| Crystal | Symmetry | System | Method | Remark | Result |
|---|---|---|---|---|---|
| β-Si3N4 | P63/m | Cd on Si's site, charge -2, no free-carrier scattering, 1e20 defects/cm³, averaged over directions | PBEsol (partly with r2SCAN force constants) + T-matrix and Boltzmann transport | the same calculation in r2SCAN missed its lab check on dopants that give free carriers; the defect's scattering is probably a little low; this method makes the pure crystal's conductivity far too high; a defect's relative effect may be much too large | drop in κ_lat at T = 300 K 72 % |
| O interstitial near the o-Hf0.5Zr0.5O2(100)/a-SiO2 interface | - | 0.4 Å into the orthorhombic Hf0.5Zr0.5O2 from interface 1, bonded to 1 Hf + 2 O at charge +2, bonded to 1 Hf + 1 Si + 1 Zr at charge -2 | HSE06 | one site in one model; the defect moves or rebonds away from this site | net spin magnetic moment in charge state 0 0.00 μ_B; closest-neighbor bond length of the O atom, to Si, charge state 0 1.605 angstrom; q_IAO(O), charge state 0 -0.86 e |
| Cu3Pt | Pm-3m | mode I cleavage on (100), L1₂ structure, cleaved between planes 1.84 Å apart, mixed Cu–Pt termination on one face and pure Cu on the other | r2SCAN+rVV10 on r2SCAN geometries | not checked against measurements | Griffith work of fracture after relaxation in a 1×1 in-plane cell (both fracture surfaces together) 4.44 J m⁻²; rigid W_sep (both faces together, unrelaxed) 4.48 J m⁻²; maximum traction under rigid separation (estimated at the r2SCAN peak-traction opening) 28.1 GPa |
| molybdenum mononitride | Pnma | interstitial S atom, another low-energy configuration, substitutional S on the N sublattice with the ejected N left off-lattice, S with 6 Mo and 6 N neighbors and 0.06 Å from the closest N site of the perfect crystal | r2SCAN | - | QTAIM atomic charge q(S) -1.05 e; V_Bader(S) 13.7 Å3 |